First-principles data

- Ba2PdSe (space group #166): DFT (PBEsol) θD from elastic constants 182.2 K
- Hf3Si2 (space group #127): SOGGA DOS near EF (about ±0.4 eV) 0.645 states/eV per atom